Q: What does SOGGA11-X give for cubic cadmium monosulfide [F4̄3m]?
A: The calculated min. direct gap is 3.879 eV.
When it is measured, the band gap is 2.4 eV (zincblende, 300 K, direct).

Task: estimate the vdW-DF-cx result for ordered GaP₀.₈Sb₀.₂ [R3m] (remark: doubtful: it includes the strain energy of another functional's geometry).
Answer: heat of formation -0.29 eV/atom